Computed values

Te5Ti (space group Cmmm, orthorhombic) by r2SCAN → volume per atom 30.0 Å3/atom
OY3 (space group P6_322, hexagonal) by HSE06 → calculated band gap E_g 0.00 eV
Cu2ZnGaTe4 (space group I-4), -0.5% uniaxial strain along [100] by HSE06 → DOS within ~0.2 eV of E_F 0.397 states/eV per atom, strain energy E_s 0.057 meV per atom, uniaxial stress σ (positive in tension) -0.196 GPa
CrRaS2 (space group P4/nmm, tetragonal), AFM stacking of FM (100) layers by PBEsol → largest atomic spin magnetic moment 3.122 Bohr magnetons, ΔE vs. ferromagnetic start -3.90 meV per Cr atom
Cu2Ge (space group P-62m, hexagonal) by r2SCAN → DOS within ~0.2 eV of E_F 0.281 states/eV per atom, relative energy vs. the Fm-3m polymorph 39.89 meV per atom
AsIn4N2Sb (space group Pmm2, orthorhombic) by PET-OMAD-S (machine-learned potential) → formation energy from the elements 0.16 eV/atom
CdLiRbSe2 (space group I-4m2, tetragonal) by vdW-DF3-opt2 → volume per atom 26.5 Å3/atom
Se4Sr (space group C2/c, monoclinic) by PBEsol → average first-shell bond length around the Se site 2.479 angstrom